DFT results

compound & case & theory & remark & result \\
\hline
(0001)-oriented α-Al$_{2}$O$_{3}$ with its surface hydroxylated to 15.3 bridging OH per nm² & Ta atom (bonded to 4 N, and to O of the surface) of intact adsorbed Ta(NtBu)(NMe2)3, areal coverage of 0.73 per square nanometer & HSE06 ΔSCF on r2SCAN+rVV10 geometries & its lab check passed, but had no case like this; its calibration, in a metal, may not carry over; less sure for a transition metal in a compound & Ta 4f7/2 binding energy (referenced to the vacuum level of the adsorbate-free surface, calibrated to one measured line) 28.44 eV \\
TiN(111) covered by 2/3 ML O + 1/3 ML OH, both on the N sites that continue the bulk lattice & Ta atom (bonded to H and 5 Cl) of intact adsorbed TaCl5, areal coverage of 1.08 per square nanometer & r2SCAN ΔSCF on r2SCAN+rVV10 geometries & its lab check passed, but had no case like this; an idealized termination; its calibration, in a metal, may not carry over; a bond of the surface opens; less sure for a transition metal in a compound & Ta 4f7/2 core-level binding energy relative to E$_{F}$ (calibrated against one experimental peak) 25.33 eV \\
bare Ta(110) & surface Ta atom (bonded to H and 10 Ta, and to Si of the adsorbate; 0.1 Å above the adsorbate-free surface's top heavy atom) beside the adsorbed product of the step SiH4 → SiH3* + H*, coverage 0.81 per nm² & r2SCAN ΔSCF on r2SCAN+rVV10 geometries & its lab check passed, but had no case like this; the product may have lower forms & Ta 4f7/2 core-level binding energy relative to E$_{F}$ (calibrated against one experimental peak) 21.87 eV; Ta 4f7/2 chemical shift referenced to the substrate's own Ta 4f7/2 line 0.30 eV; initial-state term of ΔE$_{B}$(Ta 4f7/2) relative to the substrate line 0.36 eV; Ta 4f7/2 XPS shift due to final-state effects, measured from the substrate's own peak -0.06 eV \\
amorphous Ta$_{2}$O$_{5}$ with 4.7 OH groups/nm² & surface Ta atom (bonded to 5 O, and to O of the adsorbate; 1.9 Å below the adsorbate-free surface's top heavy atom) beside intact adsorbed MoO2Cl2, areal coverage of 0.79 per square nanometer & HSE06 ΔSCF on r2SCAN+rVV10 geometries & its lab check passed, but had no case like this; one small patch, and a learned potential made the glass; the surface is metastable, as it has a lower form; its calibration, in a metal, may not carry over; less sure for a transition metal in a compound & Ta 4f7/2 binding energy (referenced to the vacuum level of the adsorbate-free surface, calibrated to one measured line) 31.15 eV \\
bare GaN(10-10) & Ta atom (bonded to 5 Cl, and to 2 N of the surface) of intact adsorbed TaCl5, coverage 1.01 per nm² & r2SCAN ΔSCF on r2SCAN+rVV10 geometries & its lab check passed, but had no case like this; partly dissociated, with a bond stretched by over 18%; its calibration, in a metal, may not carry over; less sure, as electrons probably drifted into a level that the hole pulls down; less sure for a transition metal in a compound & Ta 4f7/2 binding energy (referenced to the vacuum level of the adsorbate-free surface, calibrated to one measured line) 31.37 eV \\
(010) β-Ga$_{2}$O$_{3}$ hydroxylated to 5.8 bridging and 5.8 terminal OH/nm² & Ta atom (in C8H24N4Ta; bonded to 4 N, and to O of the surface) of the adsorbed product of the step O-H* + Ta(NMe2)5 → O-Ta(NMe2)4* + HNMe2, areal coverage of 0.73 per square nanometer & HSE06 ΔSCF on r2SCAN+rVV10 geometries & its lab check passed, but had no case like this; its calibration, in a metal, may not carry over; the product may have lower forms; less sure for a transition metal in a compound & Ta 4f7/2 binding energy (referenced to the vacuum level of the adsorbate-free surface, calibrated to one measured line) 29.20 eV \\
bare C54-TiSi2(001) & Ta atom (bonded to 5 N) of intact adsorbed Ta(NMe2)5, coverage 0.64 per nm² & RPBE ΔSCF on r2SCAN+rVV10 geometries & its lab check passed, but had no case like this; the thin slab distorts; the surface is metastable, as it has a lower form; its calibration, in a metal, may not carry over; at best metastable, as a reacted form is lower; a charge-transfer final state, so the main line may lie higher; less sure for a transition metal in a compound & Ta 4f7/2 core-level binding energy relative to E$_{F}$ (calibrated against one experimental peak) 24.65 eV \\
clean, distorted cubic TaN(100) surface & surface Ta atom (bonded to H and 5 N; 0.6 Å below the adsorbate-free surface's top heavy atom) beside intact adsorbed SiH(NMe2)3, areal coverage of 0.65 per square nanometer & r2SCAN ΔSCF on r2SCAN+rVV10 geometries & its lab check passed, but had no case like this; the thin slab distorts; the surface is metastable, as it has a lower form; the slab is probably too thin, so it may be 0.4 eV off; its calibration, in a metal, may not carry over & Ta 4f7/2 core-level binding energy relative to E$_{F}$ (calibrated against one experimental peak) 23.85 eV \\